Simulation summary

cubic PbVO3 (Pm-3m, #221) | DFT (r2SCAN) | density 8.75 g/cm³ | energy above competing phases 69 meV/atom | cohesive energy 5.29 eV/atom | states at Fermi level 0.30 per eV per atom
Se11Br2 (C2, #5) | r2SCAN+rVV10 | density 4.69 g/cm³ | energy above competing phases 14 meV/atom | cohesive energy 2.53 eV/atom